Calculated properties

low-density amorphous InGaZnO4 (5.53 g/cm³), O atom (bonded to 1 In and 2 Ga at 1.84 to 2.23 Å), defect-free, quenched sample 1 by r2SCAN with semicore states (remark: such values missed their lab check; a learned potential made the glass) => C_Q(¹⁷O) 5.14 MHz